NbOCl₃ (P4̄2₁m)
functional: r2SCAN+rVV10
formation energy from the elements: -1.98 eV per atom
lab value: NbOCl3 (P42/mnm): formation enthalpy -210.5 kcal/mol, or -1.826 eV/atom (298 K)

RhTaGe (Pnma)
functional: r2SCAN meta-GGA
formation energy from the elements: -0.59 eV per atom